Relaxed structures from a DFT study of the gas-phase abstraction Rh(EtCp)(CO)2 + H → Rh(cyclo[C(CH2CH2)CHCHCHCH])(CO)2 + H2

They can include metastable forms and fragments. Learned potentials proposed many of the starting structures.

The reactants' complex (9 C, 10 H, 2 O and 1 Rh atoms, doublet), relaxed in ωB97X-D3(BJ):
22
pbc="F F F"
Rh 0.373 1.139 -0.649
C -2.202 -1.461 0.407
H -2.878 -2.303 0.192
H -2.412 -0.656 -0.314
H -2.452 -1.086 1.412
C -0.743 -1.903 0.32
H -0.561 -2.721 1.04
H -0.539 -2.325 -0.678
C 0.257 -0.808 0.581
C 0.107 0.316 1.467
H -0.784 0.551 2.048
C 1.321 1.048 1.484
H 1.518 1.952 2.058
C 2.222 0.411 0.569
H 3.241 0.73 0.35
C 1.584 -0.752 0.06
H 2.01 -1.454 -0.658
C -0.242 0.356 -2.429
O -0.713 0.582 -3.451
C 0.846 2.805 -1.366
O 1.106 3.834 -1.784
H -1.058 1.746 -0.659
